DFT results

DFT-LDA predicts that AlInSe3 quintuple layer of α-In2Se3 type (Se-In-Se-Al-Se from the top) (the polar form is the one with its fourfold metal below, in a form with sixfold metals and the middle anion centred (AbCaB), on the polar form's lattice) (remark: not checked against measurements) has a total energy referenced to the polar state of 133.20 meV per 5-atom cell. r²SCAN+rVV10 gives an α-In2Se3-type monolayer of Al2SSe2 (Se-Al-S-Al-Se from the bottom) (in a form with sixfold metals and the middle anion off-centre, on its own relaxed lattice) (remark: not checked against measurements) a total energy referenced to the polar state of 179.58 meV per 5-atom cell. DFT (PBEsol) gives a single quintuple layer of Ga2Se2Te in the α-In2Se3 type with Se-Ga-Se-Ga-Te atomic sheets from the bottom (the polar form is the one with its fourfold metal below, in a form with the polarity reversed, on its own relaxed lattice) (remark: not checked against measurements; rough, as the gap is nearly or fully closed; the gap closes away from the polar form, so it's sensitive to the k-mesh) a total energy referenced to the polar state of 27.40 meV per 5-atom cell. DFT-LDA gives AlGaSe3 quintuple layer of α-In2Se3 type (Se-Ga-Se-Al-Se from the top) (the polar form is the one with its fourfold metal below, in a form with the polarity reversed, on its own relaxed lattice) (remark: not checked against measurements) a total energy referenced to the polar state of -396.10 meV per 5-atom cell.